DFT (r2SCAN) gives H at an interstitial site in amorphous In-Ti oxide (In:Ti = 5:1 at. ratio) (charge state -1, H bonded to In (1.75 Å), closest O 2.62 Å away from H) (remark: a learned potential made the glass; this method's wavenumbers just missed their lab check) a highest H vibrational frequency in the harmonic approximation of 1682 cm⁻¹ and a Q_B(H) of -0.39 e. DFT (r2SCAN) predicts that interstitial H in amorphous In-Hf oxide (In:Hf = 5:1) (charge -1, with H bonded to In at 1.81 Å, In at 1.82 Å, and 2.37 Å from the nearest O) (remark: a learned potential made the glass; this method's wavenumbers just missed their lab check) has a highest H vibrational frequency in the harmonic approximation of 1936 cm⁻¹ and a Q_B(H) of -0.45 e. DFT (r2SCAN) gives H at an interstitial site in amorphous In-W oxide (In:W = 14:1 at. ratio) (total charge -1, r(H–In)₁ = 1.76 Å, r(H–In)₂ = 1.99 Å, r(H···O) = 2.59 Å to the nearest O) (remark: a learned potential made the glass; this method's wavenumbers just missed their lab check) a highest H vibrational frequency in the harmonic approximation of 1740 cm⁻¹ and a Q_B(H) of -0.41 e.